With r²SCAN, we obtain for NaAcF4 [P4/mmm] an occupation n_6d per Ac atom of 0.8, a DOS-weighted average of E − E_VBM over occupied Ac 6d states of -1.68 eV, an occupation n_5f per Ac atom of 0.4, a DOS-weighted average of E − E_VBM over occupied Ac 5f states of -1.07 eV, an occupation n_2p per F atom of 5.6 and a DOS-weighted average of E − E_VBM over occupied F 2p states of -0.98 eV.

Calculations on V3O5F [Pmn21] with r2SCAN+U yield a DOS effective mass md* of the conduction band of 3.5 m0, a conduction-band effective DOS at 300 K of 1.6e+20 cm^-3, an energy separation to the next conduction band of the same spin of 0.06 eV, an absolute energy difference between the majority- and minority-spin conduction band edges of 1.26 eV, a valence-band hole effective mass of 4.6 m0 and a mh* (DOS) of 6.9 m0.